Computed values

1. alpha-bismuth triborate in C2, monoclinic: r2SCAN meta-GGA powder d 2.21 pm/V, largest d with pump and harmonic polarised alike 3.67 pm/V, Miller ratio 0.179 pm/V
2. AgMg2InSe4 in I-42m: r2SCAN meta-GGA powder d 9.88 pm/V, largest d with pump and harmonic polarised alike 13.5 pm/V, Miller ratio 0.102 pm/V
3. Pb$_{3}$Na$_{6}$P$_{4}$S$_{16}$ in R3m, rhombohedral: r2SCAN meta-GGA powder d 14.7 pm/V, largest d with pump and harmonic polarised alike 19.8 pm/V, Miller ratio 0.212 pm/V
4. thallium tantalum selenide (Tl$_{3}$TaSe$_{4}$) in I$\bar{4}$3m, cubic: r2SCAN meta-GGA powder d 11.1 pm/V, largest d with pump and harmonic polarised alike 15.2 pm/V, refractive index 2.69, Miller ratio 0.046 pm/V
5. AsPO5 in P212121: r2SCAN meta-GGA powder d 0.24 pm/V, largest d with pump and harmonic polarised alike 0.32 pm/V, Miller ratio 0.026 pm/V
6. Mg2Cd3TeS4 in I-4m2: r2SCAN meta-GGA powder d 8.24 pm/V, largest d with pump and harmonic polarised alike 11.3 pm/V, Miller ratio 0.113 pm/V
7. ordered Hf$_{0.5}$Zr$_{0.5}$RhSb in R3m, rhombohedral: r2SCAN meta-GGA powder d 44.9 pm/V, largest d with pump and harmonic polarised alike 62.1 pm/V, Miller ratio 0.017 pm/V
8. AlCuP$_{2}$Se$_{6}$ in R3, rhombohedral: r2SCAN meta-GGA powder d 24.4 pm/V, largest d with pump and harmonic polarised alike 35.5 pm/V, Miller ratio 0.073 pm/V
9. Ba3La4O9 in R3: r2SCAN meta-GGA powder d 1.93 pm/V, largest d with pump and harmonic polarised alike 2.77 pm/V, Miller ratio 0.074 pm/V
10. benitoite-type CaKP$_{3}$O$_{9}$: r2SCAN meta-GGA powder d 0.02 pm/V, largest d with pump and harmonic polarised alike 0.03 pm/V, Miller ratio 0.011 pm/V
11. GaLiSiO$_{4}$ in Pna2$_{1}$, orthorhombic: r2SCAN meta-GGA powder d 0.21 pm/V, largest d with pump and harmonic polarised alike 0.27 pm/V, Miller ratio 0.048 pm/V
12. Ba$_{4}$SbPO in I4mm, tetragonal: r2SCAN meta-GGA powder d 17.5 pm/V, largest d with pump and harmonic polarised alike 34.0 pm/V, Miller ratio 0.062 pm/V
13. VNbBaO$_{6}$ in P3, trigonal: r2SCAN meta-GGA powder d 4.77 pm/V, largest d with pump and harmonic polarised alike 7.18 pm/V, Miller ratio 0.138 pm/V
14. LaAl$_{3}$B$_{4}$O$_{12}$ in R32, rhombohedral: r2SCAN meta-GGA powder d 1.16 pm/V, largest d with pump and harmonic polarised alike 1.68 pm/V, Miller ratio 0.115 pm/V
15. ZnAl2SeS3 in P1: r2SCAN meta-GGA powder d 7.17 pm/V, largest d with pump and harmonic polarised alike 10.8 pm/V, Miller ratio 0.115 pm/V
16. niobium oxytriiodide (NbOI$_{3}$) in C2, monoclinic: r2SCAN meta-GGA powder d 24.8 pm/V, largest d with pump and harmonic polarised alike 33.6 pm/V, Miller ratio 0.149 pm/V
17. CaGa2O4 in Pna21: r2SCAN meta-GGA powder d 0.22 pm/V, largest d with pump and harmonic polarised alike 0.44 pm/V, Miller ratio 0.018 pm/V
18. VZnAgO$_{4}$ in I$\bar{4}$, tetragonal: r2SCAN meta-GGA powder d 7.17 pm/V, largest d with pump and harmonic polarised alike 9.79 pm/V, Miller ratio 0.294 pm/V
19. MoO$_{2}$Cl$_{2}$·H$_{2}$O in Pmn2$_{1}$, orthorhombic: r2SCAN meta-GGA powder d 2.05 pm/V, largest d with pump and harmonic polarised alike 2.75 pm/V, Miller ratio 0.121 pm/V
20. BiRb$_{3}$O$_{3}$ in P2$_{1}$3, cubic: r2SCAN meta-GGA powder d 0.10 pm/V, largest d with pump and harmonic polarised alike 0.13 pm/V, refractive index 1.751, Miller ratio 0.011 pm/V
21. BiAsN in Cm, monoclinic: r2SCAN meta-GGA powder d 181 pm/V, largest d with pump and harmonic polarised alike 262 pm/V, Miller ratio 0.244 pm/V
22. Cs2Ag2ZrTe4 in C222: r2SCAN meta-GGA powder d 7.04 pm/V, largest d with pump and harmonic polarised alike 9.62 pm/V, Miller ratio 0.068 pm/V
23. sulvanite-type copper niobium selenide: r2SCAN meta-GGA powder d 9.36 pm/V, largest d with pump and harmonic polarised alike 12.8 pm/V, refractive index 2.635, Miller ratio 0.045 pm/V
24. indium tellurate (In$_{2}$TeO$_{6}$) in P321, trigonal: r2SCAN meta-GGA powder d 0.19 pm/V, largest d with pump and harmonic polarised alike 0.27 pm/V, Miller ratio 0.007 pm/V
25. MgSr$_{2}$AsP in Cmc2$_{1}$, orthorhombic: r2SCAN meta-GGA powder d 2.91 pm/V, largest d with pump and harmonic polarised alike 4.85 pm/V, Miller ratio 0.012 pm/V
26. RbAu(IO3)4 in C2: r2SCAN meta-GGA powder d 8.09 pm/V, largest d with pump and harmonic polarised alike 11.9 pm/V, Miller ratio 0.320 pm/V
27. GaTaP$_{2}$O$_{12}$S in Cc, monoclinic: r2SCAN meta-GGA powder d 1.50 pm/V, largest d with pump and harmonic polarised alike 2.17 pm/V, Miller ratio 0.222 pm/V
28. ordered Mg$_{0.5}$Hg$_{0.5}$SiAs$_{2}$ in I$\bar{4}$, tetragonal: r2SCAN meta-GGA powder d 109 pm/V, largest d with pump and harmonic polarised alike 149 pm/V, Miller ratio 0.094 pm/V
29. barium magnesium fluoride (BaMgF$_{4}$) in Cmc2$_{1}$, orthorhombic: r2SCAN meta-GGA powder d 0.04 pm/V, largest d with pump and harmonic polarised alike 0.07 pm/V, Miller ratio 0.021 pm/V
30. BeMgSi$_{2}$As$_{4}$ in I$\bar{4}$, tetragonal: r2SCAN meta-GGA powder d 41.4 pm/V, largest d with pump and harmonic polarised alike 56.6 pm/V, Miller ratio 0.070 pm/V
31. cadmium diphosphide (CdP$_{2}$) in I4$_{1}$22, tetragonal: r2SCAN meta-GGA powder d 0.00 pm/V, largest d with pump and harmonic polarised alike 0.00 pm/V
32. Ga$_{5}$CuS$_{8}$ in P$\bar{4}$2m, tetragonal: r2SCAN meta-GGA powder d 13.2 pm/V, largest d with pump and harmonic polarised alike 18.0 pm/V, Miller ratio 0.097 pm/V